Cs3Pr2HoSe6 [C2/m, No. 12]
functional: r²SCAN+rVV10 shifted to the HSE06 gap
remark: 4f levels left out
optical absorption edge at 1 μm⁻¹ (direct transitions only): 3.13 eV
theoretical absorption onset relative to the band gap: 0.56 eV
optical absorption edge at 10 μm⁻¹ (direct transitions only): 3.25 eV
linear absorption coefficient (direct transitions, 589 nm): 0.00 per μm
photovoltaic efficiency limit of a 0.5 μm film from direct optical transitions: 2.8 %

Li3RuH7 [P42/mnm, No. 136]
functional: r²SCAN shifted to the HSE06 gap
optical absorption edge at 1 μm⁻¹ (direct transitions only): 4.74 eV
theoretical absorption onset relative to the band gap: 0.91 eV
optical absorption edge at 10 μm⁻¹ (direct transitions only): 5.39 eV
linear absorption coefficient (direct transitions, 589 nm): 0.00 per μm
photovoltaic efficiency limit of a 0.5 μm film from direct optical transitions: 0.0 %

NaAc2NbO6 [P21/c]
functional: r²SCAN shifted to the HSE06 gap
optical absorption edge at 1 μm⁻¹ (direct transitions only): 5.33 eV
theoretical absorption onset relative to the band gap: 0.22 eV
optical absorption edge at 10 μm⁻¹ (direct transitions only): 5.46 eV
linear absorption coefficient (direct transitions, 589 nm): 0.00 per μm
photovoltaic efficiency limit of a 0.5 μm film from direct optical transitions: 0.0 %

Ca2MgSnCl8 [P2/m, No. 10]
functional: r²SCAN+rVV10 shifted to the HSE06 gap
optical absorption edge at 1 μm⁻¹ (direct transitions only): 4.45 eV
theoretical absorption onset relative to the band gap: 0.38 eV
optical absorption edge at 10 μm⁻¹ (direct transitions only): 4.63 eV
linear absorption coefficient (direct transitions, 589 nm): 0.00 per μm
photovoltaic efficiency limit of a 0.5 μm film from direct optical transitions: 0.0 %

Sr3MgBr8 [C222]
functional: r²SCAN+rVV10 shifted to the HSE06 gap
optical absorption edge at 1 μm⁻¹ (direct transitions only): 5.79 eV
theoretical absorption onset relative to the band gap: 0.18 eV
optical absorption edge at 10 μm⁻¹ (direct transitions only): 6.25 eV
linear absorption coefficient (direct transitions, 589 nm): 0.00 per μm
photovoltaic efficiency limit of a 0.5 μm film from direct optical transitions: 0.0 %

SrMgF4 [Cmcm]
functional: r²SCAN shifted to the HSE06 gap
optical absorption edge at 1 μm⁻¹ (direct transitions only): 8.96 eV
theoretical absorption onset relative to the band gap: 0.27 eV
optical absorption edge at 10 μm⁻¹ (direct transitions only): 9.49 eV
linear absorption coefficient (direct transitions, 589 nm): 0.00 per μm
photovoltaic efficiency limit of a 0.5 μm film from direct optical transitions: 0.0 %

CsGaHP3O10 [Pca21]
functional: r²SCAN shifted to the HSE06 gap
optical absorption edge at 1 μm⁻¹ (direct transitions only): 7.77 eV
theoretical absorption onset relative to the band gap: 0.76 eV
optical absorption edge at 10 μm⁻¹ (direct transitions only): 8.66 eV
linear absorption coefficient (direct transitions, 589 nm): 0.00 per μm
photovoltaic efficiency limit of a 0.5 μm film from direct optical transitions: 0.0 %

C10H14MnO9 [P-1, No. 2]
functional: r²SCAN+rVV10 shifted to the HSE06 gap
optical absorption edge at 1 μm⁻¹ (direct transitions only): 5.37 eV
theoretical absorption onset relative to the band gap: 0.76 eV
optical absorption edge at 10 μm⁻¹ (direct transitions only): 5.86 eV
linear absorption coefficient (direct transitions, 589 nm): 0.00 per μm
photovoltaic efficiency limit of a 0.5 μm film from direct optical transitions: 0.0 %

CsTlIBr [R3m, No. 160]
functional: r²SCAN shifted to the HSE06 gap + SOC
optical absorption edge at 1 μm⁻¹ (direct transitions only): 3.63 eV
theoretical absorption onset relative to the band gap: 0.12 eV
optical absorption edge at 10 μm⁻¹ (direct transitions only): 4.14 eV
linear absorption coefficient (direct transitions, 589 nm): 0.00 per μm
photovoltaic efficiency limit of a 0.5 μm film from direct optical transitions: 0.8 %

Mg2MnO4 [P4122]
functional: r²SCAN+U shifted to the HSE06 gap
optical absorption edge at 1 μm⁻¹ (direct transitions only): 4.11 eV
theoretical absorption onset relative to the band gap: 0.14 eV
optical absorption edge at 10 μm⁻¹ (direct transitions only): 4.41 eV
linear absorption coefficient (direct transitions, 589 nm): 0.00 per μm
photovoltaic efficiency limit of a 0.5 μm film from direct optical transitions: 0.0 %

RaSrMn2O6 [P63/mmc, No. 194]
functional: r²SCAN+U shifted to the HSE06 gap
optical absorption edge at 1 μm⁻¹ (direct transitions only): 3.59 eV
theoretical absorption onset relative to the band gap: 0.11 eV
optical absorption edge at 10 μm⁻¹ (direct transitions only): 3.83 eV
linear absorption coefficient (direct transitions, 589 nm): 0.00 per μm
photovoltaic efficiency limit of a 0.5 μm film from direct optical transitions: 1.0 %

Ba2SiS4 [P21/m, No. 11]
functional: r²SCAN+rVV10 shifted to the HSE06 gap
optical absorption edge at 1 μm⁻¹ (direct transitions only): 4.42 eV
theoretical absorption onset relative to the band gap: 0.30 eV
optical absorption edge at 10 μm⁻¹ (direct transitions only): 4.76 eV
linear absorption coefficient (direct transitions, 589 nm): 0.00 per μm
photovoltaic efficiency limit of a 0.5 μm film from direct optical transitions: 0.0 %

HgGeF6 [R-3, No. 148]
functional: r²SCAN shifted to the HSE06 gap
optical absorption edge at 1 μm⁻¹ (direct transitions only): 5.65 eV
theoretical absorption onset relative to the band gap: 0.74 eV
optical absorption edge at 10 μm⁻¹ (direct transitions only): 6.32 eV
linear absorption coefficient (direct transitions, 589 nm): 0.00 per μm
photovoltaic efficiency limit of a 0.5 μm film from direct optical transitions: 0.0 %

monoclinic KYbW2O8
functional: r²SCAN shifted to the HSE06 gap
optical absorption edge at 1 μm⁻¹ (direct transitions only): 4.74 eV
theoretical absorption onset relative to the band gap: 0.01 eV
optical absorption edge at 10 μm⁻¹ (direct transitions only): 7.95 eV
linear absorption coefficient (direct transitions, 589 nm): 0.00 per μm
photovoltaic efficiency limit of a 0.5 μm film from direct optical transitions: 0.0 %

SrScSi4N7 [P63mc, No. 186]
functional: r²SCAN shifted to the HSE06 gap
optical absorption edge at 1 μm⁻¹ (direct transitions only): 4.58 eV
theoretical absorption onset relative to the band gap: 0.24 eV
optical absorption edge at 10 μm⁻¹ (direct transitions only): 4.91 eV
linear absorption coefficient (direct transitions, 589 nm): 0.00 per μm
photovoltaic efficiency limit of a 0.5 μm film from direct optical transitions: 0.0 %

K2C2O4 [Pbam, No. 55]
functional: r²SCAN shifted to the HSE06 gap
optical absorption edge at 1 μm⁻¹ (direct transitions only): 6.35 eV
theoretical absorption onset relative to the band gap: 1.91 eV
optical absorption edge at 10 μm⁻¹ (direct transitions only): 6.52 eV
linear absorption coefficient (direct transitions, 589 nm): 0.00 per μm
photovoltaic efficiency limit of a 0.5 μm film from direct optical transitions: 0.0 %